When tetragonal Pd2PtGa (#127) is calculated with r2SCAN meta-GGA, the real dielectric function ε1(633 nm) is -3.1 and the dielectric loss factor ε″ at 633 nm wavelength is 26.
When monoclinic Y4SiPS2 (#10) is calculated with r2SCAN meta-GGA, the absorption cross section per unit volume of a small sphere in water from 400 to 700 nm is 15 μm²/μm³ and the absorption cross section per unit volume of a small sphere in water from 700 to 1350 nm is 12 μm²/μm³.
When tetragonal ScRuSn (#139) is calculated with r2SCAN meta-GGA, the unscreened intraband plasma energy is 3.18 eV, the smallest principal value of unscreened ħω_p is 1.60 eV, the lowest plasmon energy is 14.26 eV, the solar absorptance of an opaque sample is 50 %, the daylight transmission at 10 nm thickness is 17 % and the spectral width of the hyperbolic regime is 0.01 eV.
We ran r2SCAN meta-GGA on hexagonal Hf6MnTe2 (#189) and found that its calculated Eg (with SOC) is 0.00 eV.
We ran r2SCAN meta-GGA on Pt2AsTe (P-6m2) and found that its N(EF) is 0.61 per eV per atom.
When orthorhombic SrNiAl4 (#51) is calculated with r2SCAN meta-GGA, the imaginary dielectric function ε2 (interband only) at 0.5 eV is 20, the imaginary dielectric function ε2 (interband only) at 0.75 eV is 21, the imaginary dielectric function ε2 (interband only) at 1 eV is 27, the imaginary dielectric function ε2 (interband only) at 1.25 eV is 35, the imaginary dielectric function ε2 (interband only) at 1.5 eV is 35 and the imaginary dielectric function ε2 (interband only) at 2 eV is 28.
We ran HSE06 hybrid DFT on rhombohedral TlAcBi2O6 (#146) and found that its calculated direct gap Eg^dir is 3.31 eV, its calculated Eg (with SOC) is 3.00 eV and its calculated lowest direct bandgap including spin-orbit interaction is 3.03 eV.
When tetragonal Ti2MoIn (#123) is calculated with r2SCAN meta-GGA, the Mo NQCC (absolute value) is 5.69 MHz, the Mo NQR frequency ν_NQR (highest line) is 1.71 MHz, the zz component of the In electric-field-gradient tensor in its principal axis system is -7.40 ×10²¹ V/m², the EFG asymmetry parameter η at the In site is 0.00, the In NQCC (absolute value) is 138 MHz and the In NQR frequency ν_NQR (highest line) is 23.0 MHz.
When orthorhombic BaPd2Si (#63) is calculated with r2SCAN meta-GGA, the absorption cross section per unit volume of a small sphere in water from 400 to 700 nm is 21 μm²/μm³ and the absorption cross section per unit volume of a small sphere in water from 700 to 1350 nm is 6.1 μm²/μm³.
We ran r2SCAN meta-GGA on rhombohedral In6WO12 (#148) and found that its mh* (ab plane) is 8.0 m₀ and its c-axis hole mass mh,c is 5.6 m₀.
When rhombohedral Y8AsP3Te3 (#166) is calculated with r2SCAN+rVV10, the zz component of the As electric-field-gradient tensor in its principal axis system is 0.51 ×10²¹ V/m², the EFG asymmetry parameter η at the As site is 0.00, the As NQCC (absolute value) is 3.87 MHz, the As NQR frequency ν_NQR (highest line) is 1.94 MHz, the zz component of the P electric-field-gradient tensor in its principal axis system is 0.58 ×10²¹ V/m² and the EFG asymmetry parameter η at the P site is 0.06.
When rhombohedral ZnP2N4 (#148) is calculated with HSE06 hybrid DFT, the calculated direct gap Eg^dir is 6.00 eV and the calculated Eg (with SOC) is 5.91 eV.
We ran r2SCAN shifted to the HSE06 gap on cubic Sc3Al5O12 (#230) and found that its RI (long-wavelength limit) is 1.85, its electronic contribution to the dielectric constant is 3.41, its index of refraction n for 589 nm light is 1.87, its νd is 50, its E_onset (direct absorption, α = 1/μm) is 6.19 eV and its calculated excess of the optical onset over the energy gap is 0.34 eV.
We ran r2SCAN meta-GGA on monoclinic MgTi4Se8 (#12) and found that its average Bader volume per Mg atom is 6.0 Å³, its average Bader volume per Ti atom is 9.9 Å³ and its average Bader volume per Se atom is 30.5 Å³.
When HgC2NH8Br3 (P21/m) is calculated with r2SCAN+rVV10, the nitrogen 2p occupation number per atom is 3.9, the centroid of the occupied N 2p PDOS (E_VBM = 0) is -7.47 eV, the hydrogen 1s occupation number per atom is 0.6, the centroid of the occupied H 1s PDOS (E_VBM = 0) is -5.25 eV, the mercury 5d occupation number per atom is 10 and the centroid of the occupied Hg 5d PDOS (E_VBM = 0) is -5.41 eV.
We ran r2SCAN shifted to the HSE06 gap on monoclinic PbSn(AsO4)2 (#12) and found that its E_onset (direct absorption, α = 1/μm) is 4.99 eV, its calculated excess of the optical onset over the energy gap is 0.55 eV, its E_onset (direct absorption, α = 10/μm) is 5.45 eV, its direct-transition absorption coefficient α(589 nm) is 0.00 per μm and its limiting efficiency of a 0.5-micrometre-thick solar cell based on the direct absorption spectrum is 0.0 %.